Simulation summary

CoIrNi2Si4 (space group P21/m) was studied in PET-OMat-S (machine-learned potential), where its bulk modulus equals 176 GPa.
orthorhombic Al<sub>3</sub>As<sub>2</sub>P (space group Cmc2<sub>1</sub>) was studied in revPBE, where its bulk modulus equals 69 GPa.